At the HSE06 (partly with r²SCAN force constants) + T-matrix and Boltzmann transport level, the Pt$_{\mathrm{Ga}}$ defect in rhombohedral GaInZnO$_{4}$ (R3m) (ordered model, q = 0, 1 unpaired electron(s), direction-averaged) (remark: the same calculation in r2SCAN missed its lab check; leaves out scattering by the defect's spin or reorientation; the real, disordered material conducts heat much less well) shows a κ$_{L}$ at room temperature with 1 × 10¹⁷ defects/cm³ of 24.6 W/m-K, a lattice thermal conductivity at room temperature for a defect concentration of 1 × 10¹⁸ cm⁻³ of 24.4 W/m-K, a κ$_{lat}$(300 K) at a defect concentration of 1×10¹⁹ cm⁻³ of 22.7 W/m-K, a lattice thermal conductivity κ$_{L}$ (300 K, 1e20 defects/cm³) of 16.8 W/m-K and a phonon heat conductivity for 1 × 10²¹ defects per cubic centimeter at room temperature of 8.73 W/m-K. At the PBEsol (partly with r²SCAN force constants) + T-matrix and Boltzmann transport level, vanadium substituting for Al in alpha-Al$_{2}$O$_{3}$ (neutral defect with 2 unpaired electrons, concentration 1 × 10²⁰ cm⁻³, directionally averaged) (remark: the same calculation in r2SCAN missed its lab check; leaves out scattering by the defect's spin or reorientation; sensitive to a small gap between the defect's levels) shows a κ$_{L}$ (300 K, defect mass perturbation only) of 34.4 W/m-K and a phonon thermal conductivity at room temperature with defect-induced force-constant changes but no mass difference of 34.8 W/m-K. According to PBEsol (partly with r²SCAN force constants) + T-matrix and Boltzmann transport, interstitial Na in MgO (Fm-3m) (charge +1, no free-carrier scattering) (remark: the same calculation in r2SCAN missed its lab check on dopants that give free carriers; the defect's scattering is probably a little low; may not be converged in the phonon mesh) has a κ$_{L}$ at room temperature with 1 × 10¹⁷ defects/cm³ of 54.2 W/m-K, a lattice thermal conductivity at room temperature for a defect concentration of 1 × 10¹⁸ cm⁻³ of 53.5 W/m-K, a κ$_{lat}$(300 K) at a defect concentration of 1×10¹⁹ cm⁻³ of 49.4 W/m-K, a lattice thermal conductivity κ$_{L}$ (300 K, 1e20 defects/cm³) of 34.2 W/m-K and a phonon heat conductivity for 1 × 10²¹ defects per cubic centimeter at room temperature of 15.0 W/m-K. According to r²SCAN + T-matrix and Boltzmann transport, Ir on Ga's site in zinc-blende GaAs (F-43m) (neutral, 1e20 defects/cm³) (remark: this method missed its lab check; rough, as its electronic state depends on the k-points; rough, as its distortion may be an artifact of one k-point) has a κ$_{lat}$ at room temperature with boundary scattering (L = 20 nm) of 5.11 W/m-K, a κ$_{lat}$ at room temperature with boundary scattering (L = 100 nm) of 8.68 W/m-K and a κ$_{lat}$ at room temperature with boundary scattering (L = 1000 nm) of 11.5 W/m-K. According to HSE06 (partly with r²SCAN force constants) + T-matrix and Boltzmann transport, the Cu$_{\mathrm{Si}}$ defect in beta-SiC (q = -1, 2 unpaired spins, without phonon-carrier scattering) (remark: the same calculation in r2SCAN missed its lab check on dopants that give free carriers; the defect's scattering is probably a little low; leaves out scattering by the defect's spin or reorientation; may not be converged in the phonon mesh; rough, as it's largely extrapolated to long waves; rough, as its electronic state depends on the k-points) has a phonon heat conductivity for 1 × 10²¹ defects per cubic centimeter at room temperature of 42.1 W/m-K. At the r²SCAN + T-matrix and Boltzmann transport level, the Ir$_{\mathrm{In}}$ defect in bixbyite In$_{2}$O$_{3}$ (S$_{6}$-symmetric In site, q = +1, 1 unpaired electron(s), no free-carrier scattering, 1×10²⁰ cm⁻³) (remark: this method missed its lab check on dopants that give free carriers; the defect's scattering is probably a little low; leaves out scattering by the defect's spin or reorientation) shows a κ$_{lat}$ at room temperature with boundary scattering (L = 20 nm) of 3.65 W/m-K, a κ$_{lat}$ at room temperature with boundary scattering (L = 100 nm) of 6.07 W/m-K and a κ$_{lat}$ at room temperature with boundary scattering (L = 1000 nm) of 10.2 W/m-K. According to r²SCAN + T-matrix and Boltzmann transport, a K substitutional on Zn in zincite (ZnO) (q = -1, defect density 1×10²⁰ cm⁻³, without phonon-carrier scattering) (remark: this method missed its lab check on dopants that give free carriers; the defect's scattering is probably a little low) has a κ$_{L}$ (⊥ c, 300 K) of 29.1 W/m-K and a κ$_{L}$ ∥ c at room temperature of 32.7 W/m-K. At the HSE06 (partly with r²SCAN force constants) + T-matrix and Boltzmann transport level, the Al$_{\mathrm{i}}$ defect in InP (net charge: +2, unpaired electrons: 1, free-carrier scattering omitted) (remark: the same calculation in r2SCAN missed its lab check on dopants that give free carriers; the defect's scattering is probably a little low; leaves out scattering by the defect's spin or reorientation) shows a κ$_{L}$ at room temperature with 1 × 10¹⁷ defects/cm³ of 71.5 W/m-K, a lattice thermal conductivity at room temperature for a defect concentration of 1 × 10¹⁸ cm⁻³ of 69.5 W/m-K, a κ$_{lat}$(300 K) at a defect concentration of 1×10¹⁹ cm⁻³ of 56.5 W/m-K, a lattice thermal conductivity κ$_{L}$ (300 K, 1e20 defects/cm³) of 29.5 W/m-K and a phonon heat conductivity for 1 × 10²¹ defects per cubic centimeter at room temperature of 14.6 W/m-K. According to r²SCAN + T-matrix and Boltzmann transport, the Gd$_{\mathrm{In}}$ defect in InAs (uncharged defects, concentration 1×10^20 cm^-3) (remark: this method missed its lab check; the host's gap nearly or wholly closes in this functional) has a κ$_{L}$ (300 K, defect mass perturbation only) of 21.4 W/m-K and a phonon thermal conductivity at room temperature with defect-induced force-constant changes but no mass difference of 13.0 W/m-K. According to r²SCAN + T-matrix and Boltzmann transport, the As$_{\mathrm{i}}$ defect in monoclinic Ga$_{2}$O$_{3}$ (+5 charge state, 1 × 10²⁰ defects per cm³, excluding scattering by free carriers, isotropic average) (remark: this method missed its lab check on dopants that give free carriers; the defect's scattering is probably a little low) has a κ$_{lat}$ at room temperature with boundary scattering (L = 20 nm) of 4.01 W/m-K, a κ$_{lat}$ at room temperature with boundary scattering (L = 100 nm) of 5.85 W/m-K and a κ$_{lat}$ at room temperature with boundary scattering (L = 1000 nm) of 8.97 W/m-K. At the r²SCAN + T-matrix and Boltzmann transport level, the Ta$_{\mathrm{Ge}}$ defect in Ge (q = +1, Ta displaced from the lattice site on relaxation, similar to a vacancy–interstitial complex, without phonon–carrier scattering) (remark: this method missed its lab check on dopants that give free carriers) shows a κ$_{L}$ at room temperature with 1 × 10¹⁷ defects/cm³ of 60.2 W/m-K, a lattice thermal conductivity at room temperature for a defect concentration of 1 × 10¹⁸ cm⁻³ of 59.0 W/m-K, a κ$_{lat}$(300 K) at a defect concentration of 1×10¹⁹ cm⁻³ of 50.1 W/m-K and a lattice thermal conductivity κ$_{L}$ (300 K, 1e20 defects/cm³) of 27.4 W/m-K. According to HSE06 (partly with r²SCAN force constants) + T-matrix and Boltzmann transport, the Al$_{\mathrm{i}}$ defect in GaN (+1 charge state, 1 × 10²⁰ defects per cm³, excluding scattering by free carriers, isotropic average) (remark: the same calculation in r2SCAN missed its lab check on dopants that give free carriers; the defect's scattering is probably a little low; rough, as an atom is too loosely held to be harmonic) has a phonon thermal conductivity at room temperature including only the defect's force-constant perturbation and not its mass of 86.5 W/m-K. According to r²SCAN + T-matrix and Boltzmann transport, the Se$_{\mathrm{O}}$ defect in rutile SnO$_{2}$ (charge q = 0, with off-site relaxation of Se, n$_{def}$ = 1×10²⁰ cm⁻³) (remark: this method missed its lab check) has a κ$_{L}$ (⊥ c, 300 K) of 27.8 W/m-K and a κ$_{L}$ ∥ c at room temperature of 40.6 W/m-K. According to PBEsol (partly with r²SCAN force constants) + T-matrix and Boltzmann transport, the N$_{\mathrm{i}}$ defect in zinc-blende GeSi (ordered model, q = +1, n$_{def}$ = 1×10²⁰ cm⁻³, without phonon-carrier scattering) (remark: the same calculation in r2SCAN missed its lab check on dopants that give free carriers; rough, as its electronic state depends on the k-points; the real, disordered material conducts heat much less well; rough, as an atom is too loosely held to be harmonic; the force constants are rough) has a phonon thermal conductivity at room temperature including only the defect's force-constant perturbation and not its mass of 35.7 W/m-K. According to r²SCAN + T-matrix and Boltzmann transport, the H$_{\mathrm{i}}$ defect in GaSb (1×10²⁰ cm⁻³ of defects in the +1 charge state, neglecting phonon-carrier scattering) (remark: this method missed its lab check on dopants that give free carriers; the defect's scattering is probably a little low; rough, as an atom is too loosely held to be harmonic) has a κ$_{lat}$ at room temperature with boundary scattering (L = 20 nm) of 3.99 W/m-K, a κ$_{lat}$ at room temperature with boundary scattering (L = 100 nm) of 8.54 W/m-K and a κ$_{lat}$ at room temperature with boundary scattering (L = 1000 nm) of 16.9 W/m-K. According to r²SCAN + T-matrix and Boltzmann transport, the P$_{\mathrm{Te}}$ defect in ZnTe (1×10²⁰ cm⁻³ of defects in the -1 charge state, neglecting phonon-carrier scattering) (remark: this method missed its lab check on dopants that give free carriers) has a κ$_{L}$ (300 K, defect mass perturbation only) of 15.4 W/m-K. At the r²SCAN + T-matrix and Boltzmann transport level, Y on B's site in cubic BAs (F-43m) (charge +2, Y relaxed off the site, no free-carrier scattering, 1e20 defects/cm³) (remark: this method missed its lab check on dopants that give free carriers; rough, as its electronic state depends on the k-points; sensitive to a small gap between the defect's levels) shows a κ$_{lat}$ at room temperature with boundary scattering (L = 20 nm) of 14.8 W/m-K, a κ$_{lat}$ at room temperature with boundary scattering (L = 100 nm) of 29.6 W/m-K and a κ$_{lat}$ at room temperature with boundary scattering (L = 1000 nm) of 43.7 W/m-K. At the HSE06 (partly with r²SCAN force constants) + T-matrix and Boltzmann transport level, the B$_{\mathrm{i}}$ defect in α-BeO (charge state +3, free-carrier scattering neglected, directionally averaged) (remark: the same calculation in r2SCAN missed its lab check on dopants that give free carriers; the defect's scattering is probably a little low) shows a κ$_{L}$ at room temperature with 1 × 10¹⁷ defects/cm³ of 382 W/m-K, a lattice thermal conductivity at room temperature for a defect concentration of 1 × 10¹⁸ cm⁻³ of 374 W/m-K, a κ$_{lat}$(300 K) at a defect concentration of 1×10¹⁹ cm⁻³ of 315 W/m-K, a lattice thermal conductivity κ$_{L}$ (300 K, 1e20 defects/cm³) of 156 W/m-K and a phonon heat conductivity for 1 × 10²¹ defects per cubic centimeter at room temperature of 59.1 W/m-K. According to PBEsol (partly with r²SCAN force constants) + T-matrix and Boltzmann transport, the S$_{\mathrm{Sb}}$ defect in AlSb (defect charge +1, carrier-phonon scattering not included) (remark: the same calculation in r2SCAN missed its lab check on dopants that give free carriers; the defect's scattering is probably a little low) has a κ$_{L}$ at room temperature with 1 × 10¹⁷ defects/cm³ of 40.7 W/m-K, a lattice thermal conductivity at room temperature for a defect concentration of 1 × 10¹⁸ cm⁻³ of 40.3 W/m-K, a κ$_{lat}$(300 K) at a defect concentration of 1×10¹⁹ cm⁻³ of 37.2 W/m-K, a lattice thermal conductivity κ$_{L}$ (300 K, 1e20 defects/cm³) of 25.8 W/m-K and a phonon heat conductivity for 1 × 10²¹ defects per cubic centimeter at room temperature of 11.1 W/m-K. At the r²SCAN + T-matrix and Boltzmann transport level, the Mg$_{\mathrm{i}}$ defect in B3 AlP (1×10²⁰ cm⁻³ of defects in the +2 charge state, neglecting phonon-carrier scattering) (remark: this method missed its lab check on dopants that give free carriers; the defect's scattering is probably a little low) shows a phonon thermal conductivity at room temperature including only the defect's force-constant perturbation and not its mass of 67.0 W/m-K. At the HSE06 (partly with r²SCAN force constants) + T-matrix and Boltzmann transport level, the Cu$_{\mathrm{Hf}}$ defect in monoclinic HfO$_{2}$ (-2 charge state with 1 unpaired electron, Cu relaxed away from the lattice site, without free-carrier scattering, 1e20 defects per cm³, orientationally averaged) (remark: the same calculation in r2SCAN missed its lab check on dopants that give free carriers; leaves out scattering by the defect's spin or reorientation; the host's anharmonic force constants fit less well than usual) shows a κ$_{L}$ (300 K, defect mass perturbation only) of 12.4 W/m-K. According to r²SCAN + T-matrix and Boltzmann transport, the Bi$_{\mathrm{Si}}$ defect in β-Si$_{3}$N$_{4}$ (P6$_{3}$/m) (q = -1, Bi relaxed off-site to a vacancy–interstitial-like geometry, no electron–phonon scattering, isotropic average) (remark: this method missed its lab check on dopants that give free carriers; the defect's scattering is probably a little low; this method makes the pure crystal's conductivity far too high) has a κ$_{L}$ at room temperature with 1 × 10¹⁷ defects/cm³ of 203 W/m-K, a lattice thermal conductivity at room temperature for a defect concentration of 1 × 10¹⁸ cm⁻³ of 189 W/m-K, a κ$_{lat}$(300 K) at a defect concentration of 1×10¹⁹ cm⁻³ of 136 W/m-K and a lattice thermal conductivity κ$_{L}$ (300 K, 1e20 defects/cm³) of 50.7 W/m-K. At the r²SCAN + T-matrix and Boltzmann transport level, the As$_{\mathrm{Zn}}$ defect in ZnSe (1×10²⁰ cm⁻³ of defects in the +1 charge state, neglecting phonon-carrier scattering) (remark: this method missed its lab check on dopants that give free carriers) shows a κ$_{L}$ (300 K, defect mass perturbation only) of 18.1 W/m-K. At the PBEsol (partly with r²SCAN force constants) + T-matrix and Boltzmann transport level, the Ru$_{\mathrm{Ga}}$ defect in GaP (1×10²⁰ cm⁻³ of defects in the +1 charge state, neglecting phonon-carrier scattering) (remark: the same calculation in r2SCAN missed its lab check on dopants that give free carriers; the defect's scattering is probably a little low; from a small supercell, whose images affect the defect strongly) shows a κ$_{lat}$ at room temperature with boundary scattering (L = 20 nm) of 7.01 W/m-K, a κ$_{lat}$ at room temperature with boundary scattering (L = 100 nm) of 17.0 W/m-K and a κ$_{lat}$ at room temperature with boundary scattering (L = 1000 nm) of 40.0 W/m-K.